We ran TASK on V_O+H near the a-Al$_2$O$_3$/SnO(001) interface (1.1 Å into the amorphous Al2O3 from interface 1) (remark: one site in one model; shallow levels aren't counted; a nearby site is lower; a lower state of another sort isn't counted) and found that its stable charge state across the SnO band gap is 1 e.